* Dion–Jacobson layered perovskite Nb3Ba2CsO10: r2SCAN shifted to the HSE06 gap refractive index at long wavelengths 2.08, electronic permittivity 4.31, refractive index at 589 nm 2.14, birefringence at long wavelengths 0.025, birefringence at 589 nm 0.014, Abbe number 24
* LaNiO4 (space group P-1): r2SCAN+U shifted to the HSE06 gap refractive index at long wavelengths 2.22, electronic permittivity 4.91, refractive index at 589 nm 2.38, birefringence at long wavelengths 0.372, birefringence at 589 nm 0.551, onset of direct absorption at 1 per μm 2.71 eV